dielectric-dependent r2SCAN hybrid on r2SCAN geometries gives interstitial O at the C core of the Lomer edge dislocation in SiC (F-43m) (Burgers vector 1/2⟨110⟩, line along ⟨110⟩, glide plane (001), core structure: 5/7 ring, one defect per 12.3 Å of line) (remark: the same calculation in r2SCAN missed its lab check in Si; the crystal between the cell's cores is strongly sheared) a binding energy to the dislocation in charge state 0 (positive = attractive) of 4.27 eV.